W (Im-3m), random substitution of tungsten by gallium, 3.0 per 100 lattice sites by DFT-PBEsol → typical Ga–Ga nearest-neighbor distance 5.33 Å, typical distance d(Ga–W) to the closest W atom 2.74 Å, typical W–W nearest-neighbor distance 2.71 Å